First-principles data

Q: What does HSE06 hybrid DFT give for roquesite (CuInS2) (+1% (001) biaxial strain)?
A: The minimum optical phonon frequency ω_min at the Γ point (imaginary modes negative) is 70.99 1/cm.

Q: What does DFT (PBEsol) give for orthorhombic Sr2Au4ZnGaIn2 in #21?
A: The minimum optical phonon frequency ω_min at the Γ point (imaginary modes negative) is 33.19 1/cm.

Task: estimate the DFT (PBEsol) result for tetragonal AgBiF4 in #141.
Answer: minimum optical phonon frequency ω_min at the Γ point (imaginary modes negative) 53.66 1/cm, ⟨ε_∞⟩ 3.502, directionally averaged long-wavelength refractive index 1.871 and optical anisotropy Δn (n_e − n_o) 0.028

Task: estimate the MACE-MPA-0 (machine-learned potential) result for CdZnSi2SbP3 in P1 (at 4 GPa).
Answer: minimum optical phonon frequency ω_min at the Γ point (imaginary modes negative) 55.53 1/cm